First-principles data

Q: What does r2SCAN+rVV10//rev-vdW-DF2 give for CH2C(O)CHCC(C)CC(a) → CHC(O)CHCC(C)CC(a) + H(a) on the Ru(10-11) facet (remark: not checked against measurements)?
A: The Δ_rE for separately adsorbed species is -0.19 eV.